DFT results

With B2GP-PLYP-D3(BJ)//ωB97X-D3(BJ), we obtain for the gas-phase dissociation SnH3(iPr) → SnH2(iPr) + H (remark: not checked against measurements) a BDE at 0 K of 3.13 eV. Calculations on the gas-phase dissociation AcOnBu → nBu + OAc (parent molecule: butyl acetate) with ωB97M-V//ωB97X-D3(BJ) (remark: not checked against measurements) yield a BDE at 0 K of 3.86 eV. With B2GP-PLYP-D3(BJ)//ωB97X-D3(BJ), we obtain for the HfCl + Br channel of gas-phase HfClBr dissociation (remark: not checked against measurements; spin-contaminated) a BDE at 0 K of 4.60 eV. Calculations on the PtCl + O channel of gas-phase PtOCl dissociation with B2GP-PLYP-D3(BJ)//ωB97X-D3(BJ) (remark: not checked against measurements; a ground state's spin is unsure) yield a BDE at 0 K of 3.87 eV. Calculations on the gas-phase dissociation cyclohexanone → C6H9O (SMILES O=C1[CH]CCCC1) + H with ωB97M-V//ωB97X-D3(BJ) (remark: not checked against measurements) yield a BDE at 0 K of 3.83 eV. With B2GP-PLYP-D3(BJ)//ωB97X-D3(BJ), we obtain for the gas-phase dissociation GaEtCl → GaCl + C2H5 (remark: not checked against measurements) a BDE at 0 K of 0.68 eV. Calculations on the gas-phase fragmentation of Cu(CO) into atomic copper and CO with ωB97M-V//ωB97X-D3(BJ) (remark: not checked against measurements) yield a BDE at 0 K of 0.33 eV. With B2GP-PLYP-D3(BJ)//ωB97X-D3(BJ), we obtain for the PH + H channel of gas-phase PH2 dissociation (remark: not checked against measurements) a BDE at 0 K of 3.19 eV.